DFT results

1. HfZrGe2O8 (Pm, No. 6): SevenNet-0 (machine-learned potential) enthalpy of formation -2.47 eV atom⁻¹
2. V3Fe8CdO16 (Pmm2, No. 25): PBE+U enthalpy of formation -1.82 eV atom⁻¹
3. Janus SnSSe (P3m1), +2.4% uniaxial strain along [11-20]: PBE+D3 directional harmonic mean hole mass ⟨1/mh*⟩⁻¹ 0.861 m_0, elastic strain energy 3.977 meV per atom, σ (uniaxial, tension positive) 2.100 GPa
4. 1T-HfSe2 (P-3m1), +3% biaxial strain in the (0001) plane: PBE+D3(BJ) V/N 25.4 Å^3/atom